DFT results

Al1 Ca2 Ir2 Si1 (P4mm, No. 99) by PET-MAD-S 1.6 (machine-learned potential) -> lowest optical phonon at the zone centre (negative if imaginary) 126.6 cm⁻¹
Mn2FePb (F-43m) by HSE06 hybrid DFT (remark: not the ground state) -> lowest optical phonon at the zone centre (negative if imaginary) 95.31 cm⁻¹
Co1 Cu2 Se4 Si1 (I-42m, No. 121) by r2SCAN meta-GGA (remark: not the ground state) -> lowest optical phonon at the zone centre (negative if imaginary) 70.54 cm⁻¹
Ga1 Pt1 V6 (Pm-3, No. 200) by HSE06 hybrid DFT -> lowest optical phonon at the zone centre (negative if imaginary) 141.3 cm⁻¹
hcp Ir (P63/mmc), +3.6% biaxial strain in the (11-20) plane by PET-OMat-S (machine-learned potential) -> lowest optical phonon at the zone centre (negative if imaginary) 99.28 cm⁻¹
Ag8 F6 S1 (R-3, No. 148), +1% biaxial strain in the (10-10) plane by DFT (PBEsol) -> lowest optical phonon at the zone centre (negative if imaginary) 29.53 cm⁻¹
In2 Pb1 Sn1 (I-4m2, No. 119), -1% uniaxial strain along [010] by DFT (PBEsol) -> lowest optical phonon at the zone centre (negative if imaginary) 58.55 cm⁻¹
corundum-type vanadium sesquioxide (R-3c, No. 167), -2.4% biaxial strain in the (10-10) plane by r2SCAN meta-GGA -> lowest optical phonon at the zone centre (negative if imaginary) 226.9 cm⁻¹